Calculated properties

Within OFR2, Au incorporated on the Ag sublattice in Ti3Ag [P4/nmm, No. 129] (1/8 substitution) is found to have a density of states N(E) averaged over approximately EF ± 0.4 eV of 1.158 states/eV per atom.

Within DFT (r2SCAN), V7Pd [I4/mmm, No. 139] is found to have a density of states N(E) averaged over approximately EF ± 0.4 eV of 1.000 states/eV per atom.

Ru2GeSn [P4/mmm] was studied in r2SCAN+SOC, where its density of states N(E) averaged over approximately EF ± 0.4 eV equals 0.281 states/eV per atom.

Within DFT (r2SCAN), Mn incorporated on the Mo sublattice in Ta2Mo [P4/nmm, No. 129] (1/8 substitution) is found to have a density of states N(E) averaged over approximately EF ± 0.4 eV of 0.861 states/eV per atom.

Within vdW-DF2, NbPt2Se2STe3 [Cm, No. 8] is found to have a density of states N(E) averaged over approximately EF ± 0.4 eV of 0.572 states/eV per atom.

Within DFT (PBEsol), an isolated sheet of Ta2Te3 (remark: doubtful) is found to have a density of states N(E) averaged over approximately EF ± 0.4 eV of 0.383 states/eV per atom.

Within r2SCAN+SOC, Ir5In3 [Cmmm] is found to have a density of states N(E) averaged over approximately EF ± 0.4 eV of 0.811 states/eV per atom.

Within r2SCAN+SOC, Ag incorporated on the Pd sublattice (6-fold site) in BaPd5 [P6/mmm, No. 191] (1/30 substitution) is found to have a density of states N(E) averaged over approximately EF ± 0.4 eV of 0.812 states/eV per atom.

Within SOGGA, In incorporated on the Pd sublattice in SrPdAgGe2 [I-4m2, No. 119] (1/5 substitution) is found to have a density of states N(E) averaged over approximately EF ± 0.4 eV of 0.402 states/eV per atom.

Ni6Au2Sn7Pb5 [Pm, No. 6] was studied in WC, where its density of states N(E) averaged over approximately EF ± 0.4 eV equals 0.440 states/eV per atom.

A neutral Ag-site vacancy in Ca3Pd7Ag2 [C2/m, No. 12] (36-atom host supercell) was studied in DFT (PBEsol) (remark: doubtful: it relaxed to a cell whose proportions differ from the given one's by over 8%), where its density of states N(E) averaged over approximately EF ± 0.4 eV equals 0.489 states/eV per atom.

Ti4TaNb3Ru8 [R-3m] was studied in hybrid DFT (HSE06), where its density of states N(E) averaged over approximately EF ± 0.4 eV equals 0.702 states/eV per atom.

Within DFT (r2SCAN), Mo4Pt3Ag [Cmm2, No. 35] is found to have a density of states N(E) averaged over approximately EF ± 0.4 eV of 0.634 states/eV per atom.

TaMo3W2Al2 [I4mm, No. 107] was studied in OFR2, where its density of states N(E) averaged over approximately EF ± 0.4 eV equals 0.906 states/eV per atom and its formation energy referenced to the P4/mmm phases of Ta2WAl and Mo2WAl equals 24.62 meV atom⁻¹.

Within DFT (PBEsol), SrAu4Zn6 [P-6m2] is found to have a density of states N(E) averaged over approximately EF ± 0.4 eV of 0.366 states/eV per atom.

Within r2SCAN+rVV10, Ca5Ir3O12 [P-62m, No. 189] is found to have a density of states N(E) averaged over approximately EF ± 0.4 eV of 0.493 states/eV per atom.